DFT results

* amorphous InGaZnO4 of low density (5.24 g/cm³), O atom (bonded to 1 In, 1 Ga and 1 Zn; 3.61 Å from the defect) at an O vacancy holding two H (charge 0; as two H on metals; the missing O was bonded to 2 In and 2 Zn; nearest metals Zn at 2.1 Å, In at 2.2 Å, Zn at 2.6 Å, In at 3.2 Å and Ga at 3.4 Å): r2SCAN (remark: not checked against measurements; a learned potential made the glass; includes a lasting rearrangement of the glass; with the core hole its sign may differ) O 1s XPS binding energy shift (initial-state approximation) referenced to the mean of all O sites in the defect-free film -0.02 eV, O 1s binding energy shift in the initial-state approximation, relative to the same atom without the defect -0.06 eV